Simulation summary

We ran DFT (r2SCAN) on trigonal GeSi2 (P-3m1) (-0.5% biaxial strain in the (0001) plane) and found that its energy relative to the unstrained structure is 0.763 meV atom⁻¹ and its mean in-plane stress σ_∥ (positive = tensile) is -1.113 GPa.
We ran DFT-LDA on TiRu2Ge (Fm-3m) and found that its V/N is 13.3 Å3/atom.
We ran SOGGA11-X on monoclinic HgMnCl2 (C2/m) (+2.4% biaxial strain in the (010) plane, other dimensions held) and found that its theoretical band gap is 3.63 eV.
We ran r2SCAN+D3(BJ) on α-As2Te3 and found that its average distance from the Te site to its first coordination shell is 2.784 angstrom.
When Zn5S3SeTe (R3m) (+1.5% biaxial strain in the (10-10) plane) is calculated with PET-OMat-S (machine-learned potential), the V/N is 23.0 Å3/atom.
We ran DFT (PBEsol) on rhombohedral Al5In2As5P2 (R3m) (remark: without LO-TO splitting) and found that its highest phonon wavenumber at q = 0 (without LO–TO splitting) is 390 1/cm.
We ran DFT (r2SCAN) on rhombohedral PdZr2N (R3m) and found that its in-plane ρλ product is 12.22 10⁻¹⁶ Ω m² and its ρ_0 × λ (∥ c) is 45.70 10⁻¹⁶ Ω m².
We ran hybrid DFT (HSE06) on LaAgGa2Al (I-4m2) and found that its E_f is -0.59 eV/atom.